Computed values

DFT-PBE gives a sheet of AsSbSeTe2 (remark: doubtful) an EA of 4.62 eV.

PBE+D4 gives a 2D sheet of Sb₂S₃ (+1.6% uniaxial strain along a shortest lattice vector) an EA of 5.09 eV.

rev-vdW-DF2 predicts that a sheet of WMoSe4 has an EA of 3.87 eV.

DFT-HSE06 gives a 2D sheet of ScSbSe₂Te (remark: doubtful) an EA of 4.06 eV.